DFT results

monoclinic ZrO₂, Zr-site Si paired with O-site C, charge +1, spin 1/2, on the O site with 4 Zr at a mean 2.21 Å, about C1 symmetry, nucleus: Zr with 7 O at 2.02 to 2.41 Å, 3.39 Å from the atom with the most spin by HSE06 (remark: this charge is never the stable one; the isotropic part is numerically unsure by about 3 MHz; the isotropic part lacks core polarization) => a_iso(⁹¹Zr) -6.26 MHz